First-principles data

Task: estimate the r2SCAN+SOC result for tetragonal Ba₄Sr₈MgIn₃ (space group I4mm, no. 107) (remark: doubtful: it includes the strain energy of another functional's geometry).
Answer: alloy formation enthalpy from the P4mm parent compounds BaSr₂Mg and BaSr₂In -4.798 meV atom⁻¹

Q: What does PET-OMat-S (machine-learned potential) give for tetragonal Ba₂Sr₄MgIn (space group P4mm, no. 99)?
A: The alloy formation enthalpy from the P4mm parent compounds BaSr₂Mg and BaSr₂In is 5.188 meV atom⁻¹.